Calculated properties

[r2SCAN+rVV10] PdCs₂Sb₂ (Cmcm, No. 63): mean on site force constant (Cs) = 25 N/m, mean on site force constant (Pd) = 98 N/m, mean on site force constant (Sb) = 101 N/m
[r2SCAN meta-GGA] Mn₃Ge (Pmmn, No. 59): mean on site force constant (Mn) = 112 N/m, mean on site force constant (Ge) = 128 N/m
[r2SCAN+rVV10] Ga₂MgBa₂As₄ (C2/m, No. 12): mean on site force constant (Ba) = 57 N/m, mean on site force constant (Mg) = 52 N/m, mean on site force constant (Ga) = 117 N/m, mean on site force constant (As) = 102 N/m
[r2SCAN meta-GGA] BaSr₂P₂O₈ (R3̄m, No. 166): mean on site force constant (Ba) = 133 N/m, mean on site force constant (Sr) = 93 N/m, mean on site force constant (P) = 999 N/m, mean on site force constant (O) = 310 N/m